DFT-r2SCAN predicts that a neutral Fe-on-Pt antisite in Zr2FePtSb2 (I-42d) (24-atom cell) (remark: doubtful) has an average outward relaxation of the first-neighbor shell around the defect of -0.102 Å and a greatest distance moved by any host atom of 0.123 Å. DFT-r2SCAN gives W2FeB2 (P4/mbm, tetragonal) a N(E) within ~0.4 eV of E_F of 0.409 states/eV per atom, a spin polarisation in the vicinity of the Fermi level of -5.24 % and a largest on-site spin moment of 2.043 μ_B. SevenNet-l3i5 (machine-learned potential) gives Ta4GaGeC2 (P-6m2, hexagonal) a G_VRH of 76.13 GPa, a modulus of elasticity (Hill average) of 201.0 GPa, an elastic stiffness coefficient c11 of 268.5 GPa, an elastic stiffness coefficient c12 of 122.7 GPa, an elastic stiffness coefficient c13 of 153.3 GPa and an elastic stiffness coefficient c33 of 285.9 GPa. DFT-HSE06 gives the (10-11) face of Co4Pd (R-3m, rhombohedral) (6.6 Å thick film) a calculated E_gap of 0.00 eV. DFT-PBEsol gives the (0001) face of Cs2TaBr6 (P-3m1, trigonal) (12.5 Å thick film) a vacuum work function of 3.51 eV. GAM gives the (010) face of RbAu2PSe4 (I222, orthorhombic) (12.0 Å thick film) an IP of 5.17 eV. PET-OMat-S (machine-learned potential) gives ZnCd3STe3 (R3m, rhombohedral) a bulk modulus B of 40 GPa. DFT-PBEsol gives U3Ga5 (Cmmm, orthorhombic) a lattice parameter along the a axis of 8.048 Å, a unit-cell parameter b of 9.069 Å and a c-axis length of 3.860 Å. DFT-r2SCAN gives the (10-10) face of Sc3CoGa3Sn2 (P-62m, hexagonal) (6.0 Å thick film) a surface formation energy of 0.94 J/m^2. MACE-MPA-0 (machine-learned potential) gives Ag4SnSe5 (I4/m, tetragonal) a frequency of the lowest Γ-point optical mode (negative values denote imaginary frequencies) of 48.74 1/cm. AM05 gives a Pb(Ge) center in CaGeO3 perovskite (Pnma, orthorhombic) (1 of 8 replaced) (remark: doubtful: it includes the strain energy of another functional's geometry) an energy of substitution of 3.34 eV. PET-OMAD-S (machine-learned potential) gives a Zn(Tl) center in PdTl2Br2Cl4 (I4/mmm, tetragonal) (1 of 8 replaced) an energy of substitution of 0.81 eV. DFT-r2SCAN gives a neutral Ru(Ti) center (site 1 of 3) in Ti5TaRu6 (Immm, orthorhombic) (supercell size: 24 atoms) an average outward relaxation of the first-neighbor shell around the defect of 0.081 Å and a greatest distance moved by any host atom of 0.154 Å. LAK predicts that a neutral Mn-on-Sn antisite in Zr6MnSn2 (P-62m) (27-atom cell) (remark: doubtful: the cells may be in different spin or electronic states, so their differences needn't come from the stated change) has a N(E) within ~0.4 eV of E_F of 0.886 states/eV per atom, a spin polarisation in the vicinity of the Fermi level of 1.85 % and a M_tot per cell of 8.305 μ_B. DFT-PBEsol predicts that the (110) face of CoNi2Cu2Al5 (P4mm, tetragonal) (8.2 Å thick film) has a vacuum work function of 4.73 eV. DFT-r2SCAN predicts that the (110) face of LaScAgGa (F-43m, cubic) (5.1 Å thick film) (remark: doubtful: the gap is so narrow that the bands may be crossed or inverted) has a calculated smallest direct gap of 0.204 eV. DFT-PBEsol gives the (100) face of KFeAs (P4/nmm, tetragonal) (5.8 Å thick film) an avg. NN distance r_NN of 2.621 Å, a film thickness t from the outermost nuclear positions of 5.322 Å and a shortest interatomic distance d_min of 2.300 Å. DFT-PBEsol gives Sc3Ru2Cu (P4/mmm) a N(E) within ~0.4 eV of E_F of 0.555 states/eV per atom. DFT-r2SCAN predicts that the (110) face of AuCu (Pm-3m, cubic) (4.3 Å thick film) has a vacuum work function of 4.97 eV. DD-r2SCANH predicts that a neutral In(P) center (site 1 of 3) in In5AlP4Sb2 (Pmm2, orthorhombic) (supercell size: 24 atoms) (remark: doubtful) has a M_tot per cell of 0.000 μ_B. DFT-HSE06 predicts that a (10-10) film of Pd2Ga2Al (ca. 11 Å thick, in the ordered crystal's own setting) has a vacuum work function of 4.64 eV. DFT (LDA) gives the (110) face of Au (C2/m, monoclinic) (9.9 Å thick film) a N(E) within ~0.4 eV of E_F of 0.273 states/eV per atom. DFT (LDA) gives the (11-20) face of Sc4Ag2ZnGa (R-3m, rhombohedral) (9.5 Å thick film) (remark: doubtful: it includes the strain energy of another functional's geometry) a surface formation energy of 1.44 J/m^2. r2SCAN+D3(BJ) gives Pt5PdS12 (C2/m, monoclinic) an E_f of -0.47 eV/atom. DFT-PBEsol predicts that InGa4AlN3As3 (P3) has a volume per atom of 17.1 Å^3/atom. r2SCAN+SOC predicts that the (001) surface of Pd2B (Pnnm) (6.2 Å film) has a vacuum work function of 4.90 eV. DFT-r2SCAN gives Au4Ag (I4/mmm, tetragonal) a N(E) within ~0.4 eV of E_F of 0.245 states/eV per atom. DFT-PBEsol gives the (010) face of Sc5Se4S (Immm, orthorhombic) (8.0 Å thick film) a N(E) within ~0.2 eV of E_F of 0.580 states/eV per atom. vdW-DF gives CuSnS3 (P21/m) a N(E) within ~0.4 eV of E_F of 0.335 states/eV per atom. LDA+U gives 2H-TaS2 a N(E) within ~0.4 eV of E_F of 0.659 states/eV per atom. HSE06+D3 predicts that a sheet of Li2SeI6 (R-3, rhombohedral) (2-layer stack) has an avg. NN distance r_NN of 2.822 Å, a thickness between the outermost atoms of 10.07 Å and a mean interlayer distance of 6.784 Å. vdW-DF-C09 gives a Ga(In) center (site 1 of 2) in In3Te4 (R-3m, rhombohedral) (1 of 12 replaced) a N(E) within ~0.4 eV of E_F of 0.265 states/eV per atom.